Calculated properties

Compound & System & Method & Remark & Initial-state ΔBE(Ga 1s) vs. the Ga mean in the defect-free film [eV] & Ga 1s BE shift (initial state only, same atom, defective minus pristine) [eV] \\
\hline
low-density amorphous InGaZnO4 (4.75 g/cm³) & Ga atom (bonded to 4 O; 2.47 Å from the defect) at interstitial H (charge +1; as a hydroxyl; nearest metals Ga at 2.5 Å, Ga at 2.7 Å, In at 2.8 Å, Ga at 3.3 Å and Ga at 3.9 Å) & r²SCAN & not checked against measurements; a learned potential made the glass; includes a lasting rearrangement of the glass; without the cell's charged background, about 0.2 eV higher per unit of positive charge; with the core hole its sign may differ & 0.30 & 0.07 \\